PBEsol on r2SCAN geometries predicts that solute Pd atoms in TaN (tantalum(III) nitride) (P-6m2, hexagonal) (chemical potentials bounded by the elemental phases or spontaneous vacancy formation, competing compounds not considered) (remark: not checked against measurements) has a Q_int (equilibrium, Ta-rich, from the most stable site) of 10.18 eV and a Q_int (equilibrium, N-rich, from the most stable site) of 12.85 eV.

PBEsol on r2SCAN geometries gives solute W atoms in IrSi (iridium monosilicide) (Pnma, orthorhombic) (chemical potentials bounded by the elemental phases or spontaneous vacancy formation, competing compounds not considered) (remark: not checked against measurements) a Q_int (equilibrium, Ir-rich, from the most stable site) of 3.88 eV and a Q_int (equilibrium, Si-rich, from the most stable site) of 4.89 eV.

RPBE on r2SCAN geometries predicts that solute La atoms in WN (tungsten mononitride) (Pm-3m, cubic) (chemical potentials bounded by the elemental phases or spontaneous vacancy formation, competing compounds not considered) (remark: not checked against measurements; a lower resting form isn't counted; this route is in doubt) has a Q_int (equilibrium, W-rich, from the most stable site) of 5.31 eV and a Q_int (equilibrium, N-rich, from the most stable site) of 5.77 eV.

optB86b-vdW on r2SCAN geometries gives solute In atoms in Ti2N (dititanium nitride) (P42/mnm, tetragonal) (chemical potentials bounded by the elemental phases or spontaneous vacancy formation, competing compounds not considered) (remark: not checked against measurements; a lower, disordered structure isn't counted; this route is in doubt) a Q_int (equilibrium, Ti-rich, from the most stable site) of 2.72 eV and a Q_int (equilibrium, N-rich, from the most stable site) of 4.89 eV.

DFT-r2SCAN predicts that solute Zn atoms in Mo3Si (trimolybdenum silicide) (Pm-3n, cubic) (chemical potentials bounded by the elemental phases or spontaneous vacancy formation, competing compounds not considered) (remark: not checked against measurements) has a Q_int (equilibrium, Mo-rich, from the most stable site) of 7.36 eV and a Q_int (equilibrium, Si-rich, from the most stable site) of 6.03 eV.

RPBE on r2SCAN geometries gives solute Cd atoms in TiN (titanium(III) nitride) (Fm-3m, cubic) (chemical potentials bounded by the elemental phases or spontaneous vacancy formation, competing compounds not considered) (remark: not checked against measurements) a Q_int (equilibrium, Ti-rich, from the most stable site) of 9.17 eV and a Q_int (equilibrium, N-rich, from the most stable site) of 10.94 eV.

DFT-r2SCAN predicts that solute Sn atoms in Ni3Si (trinickel silicide) (Pm-3m, cubic) (chemical potentials bounded by the elemental phases or spontaneous vacancy formation, competing compounds not considered) (remark: not checked against measurements; a lower, disordered structure isn't counted; this route is in doubt) has a Q_int (equilibrium, Ni-rich, from the most stable site) of 7.31 eV and a Q_int (equilibrium, Si-rich, from the most stable site) of 5.78 eV.

PBEsol on r2SCAN geometries gives solute Cd atoms in WC (tungsten monocarbide) (P-6m2, hexagonal) (chemical potentials bounded by the elemental phases or spontaneous vacancy formation, competing compounds not considered) (remark: not checked against measurements) a Q_int (equilibrium, W-rich, from the most stable site) of 9.60 eV and a Q_int (equilibrium, C-rich, from the most stable site) of 10.10 eV.

PBEsol on r2SCAN geometries gives dissolved Ta in ZrC (Fm-3m) (rich limits set by the pure elements or spontaneous vacancies, ignoring other compounds) (remark: not checked against measurements) a Q_int (equilibrium, Zr-rich, from the most stable site) of 11.00 eV and a Q_int (equilibrium, C-rich, from the most stable site) of 11.97 eV.

DFT-r2SCAN predicts that dissolved Os in TiB2 (P6/mmm) (rich limits set by the pure elements or spontaneous vacancies, ignoring other compounds) (remark: not checked against measurements; may not be converged with the cell's size; this route is in doubt) has a Q_int (equilibrium, Ti-rich, from the most stable site) of 8.19 eV and a Q_int (equilibrium, B-rich, from the most stable site) of 11.56 eV.

RPBE on r2SCAN geometries gives solute Na atoms in TaC (tantalum(IV) carbide) (Fm-3m, cubic) (chemical potentials bounded by the elemental phases or spontaneous vacancy formation, competing compounds not considered) (remark: not checked against measurements) a Q_int (equilibrium, Ta-rich, from the most stable site) of 9.81 eV and a Q_int (equilibrium, C-rich, from the most stable site) of 10.23 eV.

optB86b-vdW on r2SCAN geometries predicts that dissolved Be in RhSi (Pnma) (rich limits set by the pure elements or spontaneous vacancies, ignoring other compounds) (remark: not checked against measurements) has a Q_int (equilibrium, Rh-rich, from the most stable site) of 2.40 eV and a Q_int (equilibrium, Si-rich, from the most stable site) of 1.64 eV.